## Pb2SnSiO6 [R-3]
MS2 results
electron effective mass m*: 0.34 m_0

## Na10In2Se7S [Pm]
DFT (PBEsol) results
electron effective mass m*: 0.21 m_0

## BaCa2As2 [Cmc2_1]
GLLB-SC results
electron effective mass m*: 0.42 m_0

## InGaS3 [Cm]
PBE+D3 results
electron effective mass m*: 0.21 m_0

## ordered GaSe0.75S0.25 [Cm], nanosheet, number of layers: 2
rVV10 results
electron effective mass m*: 0.15 m_0

## PbBr2 [Pnma], sheet, 1 layer
DFT-LDA results
electron effective mass m*: 0.30 m_0

## Cs2SnPbI6 [Pmn21]
DFT (PBE) results
electron effective mass m*: 0.58 m_0

## Tl2Ga2STe3 [Cmcm]
DFT (PBE) results
electron effective mass m*: 0.54 m_0